Simulation summary

According to r²SCAN+rVV10 with HSE06 band edges, the GaN (112̄0) [P6₃mc]/HfZrO₄ (102̄) [P2₁] [ferroelectric hafnia (210)] heterointerface has a valence offset (film less substrate) of 1.75 eV and a conduction offset (film less substrate) of -0.77 eV.